DFT results

crystal; symmetry; method; largest local moment [μB]; spontaneous magnetization [T]; magnitude of the spin polarization at the Fermi level [%]; ferromagnetic stabilization energy relative to the lowest competing magnetic order [meV per magnetic atom]
ScMoO2; P2/c; r2SCAN meta-GGA; 1.59; 0.00; 0.00; -278